trigonal Hg₂Sb₂Te₅ (No. 164), neutral antisite Hg on the Te sublattice (HgTe) (next to 6 Hg), 36 atoms per supercell, pure elements as reference by PET-MAD-S 1.6 (machine-learned potential) (remark: doubtful: it includes the strain energy of another functional's geometry) => formation energy 0.3 eV
hexagonal Na₄CaCS (No. 187), As-for-S substitution (AsS), sublattice concentration 1/4 by DFT (LDA) => mean density of states in a window of roughly ±0.4 eV centred on E_F 0.235 states/eV per atom
orthorhombic Ca₂SnO₄ (100) (No. 55), 8.6 Å thin film by DFT-PBEsol => surface energy σ 1.6 J/m²
triclinic InGaPAs (No. 1), S-for-As substitution (SAs) (site 3 of 3), sublattice concentration 1/6 by DFT-PBEsol => a-axis lattice constant 4.099 Å, unit-cell parameter b 6.700 Å, lattice parameter c 10.67 Å, ⟨d_NN⟩ (dopant site, 4-fold coordination) 2.560 Å, per-atom volume change ΔV/V_0 -0.194 %
orthorhombic ZnGeN₂ (010) (No. 33), 16.2 Å thin film by DFT-PBEsol => E_vac − E_VBM 6.0 eV
BiSbTe₃, neutral Te vacancy defect (VTe) (next to 1 Bi and 2 Sb) in a sheet, 20 atoms per supercell, pure elements as reference by DFT-PBEsol => formation energy 1.3 eV
orthorhombic Ta₂W₂CN₃ (No. 35), neutral C vacancy defect (VC), calculated in a cell of 32 atoms by DFT (LDA) => average outward displacement of the defect's nearest neighbors -0.010 Å, largest displacement of a host atom 0.043 Å
trigonal ordered WS₁.₅Te₀.₅ (No. 164), In-for-W substitution (InW) (next to 6 S), 8.33% In-doped by PBE+D3(BJ) => a-axis lattice constant 3.281 Å, lattice parameter c 24.97 Å, ⟨d_NN⟩ (dopant site, 6-fold coordination) 2.622 Å, per-atom volume change ΔV/V_0 2.182 %
orthorhombic TiNbB₂ (No. 38), Mg-for-Ti substitution (MgTi), sublattice concentration 1/7 by r2SCAN+D3(BJ) => energy of substitution 2.7 eV
monoclinic Ti₄MoN₅ (No. 12), neutral Ti vacancy defect (VTi) (site 1 of 2), 30 atoms per supercell, pure elements as reference by MACE-MPA-0 (machine-learned potential) => formation energy 3.4 eV
lonsdaleite (C) (P63/mmc), (10-11) surface, 8.7 Å film, hydrogen-capped by PBE+D3 => electron affinity (EA) 0.8 eV
PbSnTe2 (P4/mmm), (110) surface, 6.4 Å film by hybrid DFT (HSE06) => electron affinity (EA) 3.2 eV
orthorhombic Sc₂InAlN₄ (No. 25), neutral antisite Al on the In sublattice (AlIn), 32 atoms per supercell, pure elements as reference by DFT-PBEsol => formation energy -3.0 eV
monoclinic Ti₃VC₂N₂ (No. 12) by MACE-MPA-0 (machine-learned potential) => volume per atom 10 Å³ per atom
orthorhombic RhPtPb₄ (No. 67) by DFT-PBE => a-axis lattice constant 5.897 Å, unit-cell parameter b 9.825 Å, lattice parameter c 9.839 Å, density 13.13 g cm⁻³, average nearest-neighbor distance 2.953 Å, shortest interatomic contact 2.931 Å
rhombohedral WTiC₂ (101̄0) (No. 166), 4.4 Å thin film by DFT-PBE => average nearest-neighbor distance 1.999 Å, film thickness t from the outermost nuclear positions 3.385 Å, shortest interatomic contact 1.911 Å
tetragonal ordered Sc₀.₅In₀.₅N (110) (No. 123), 9.1 Å thin film by hybrid DFT (HSE06) => E_vac − E_VBM 4.3 eV
tetragonal YVO₄ (110) (No. 141), 7.5 Å thin film by hybrid DFT (HSE06) => E_vac − E_VBM 8.5 eV
hexagonal GeSb4Te7 (P-3m1), neutral Sb-on-Te antisite (site 2 of 4), 36-atom cell by optB88-vdW => calculated electronic gap between occupied and empty levels 0.000 eV
orthorhombic In (001) (No. 64), 10.1 Å thin film by PBE+D3(BJ) (remark: doubtful: it includes the strain energy of another functional's geometry) => surface energy σ 0.5 J/m²; vs measured: In (I4/mmm): mean surface energy 0.6 J/m²
tetragonal CsRb₃Pt₂Cl₁₂ (No. 115) by DFT-PBE => bulk modulus 10 GPa
tetragonal TiMoC (No. 119), N-for-C substitution (NC) (next to 2 Mo and 4 Ti), 25% N-doped by DFT (r2SCAN) => a-axis lattice constant 4.243 Å, lattice parameter c 8.519 Å, ⟨d_NN⟩ (dopant site, 6-fold coordination) 2.074 Å, per-atom volume change ΔV/V_0 -1.283 %
hexagonal BiTeCl (No. 186), two-dimensional structure, 1 layer thick by r2SCAN+D3(BJ) (remark: doubtful) => electron affinity (EA) 5.0 eV
SnGeS2, sheet by revPBE => electron affinity (EA) 3.0 eV